Calculated properties

diamond cubic Si (Fd-3m), interstitial F next to interstitial O, charge +1, C1 but nearly Cs symmetry, local vibrational mode: the highest of 3, an asymmetric Si-O-Si stretch | r2SCAN meta-GGA | ω<sub>harm</sub> 1055 1/cm | harmonic vibrational frequency (64-site supercell, single k-point) 1023 1/cm | harmonic vibrational frequency with ¹⁸O substituted for ¹⁶O at the defect O atom 1008 1/cm | harmonic vibrational frequency with silicon-30 substituted for silicon-28 at a site 1.61 Å from the defect's oxygen atom 1049 1/cm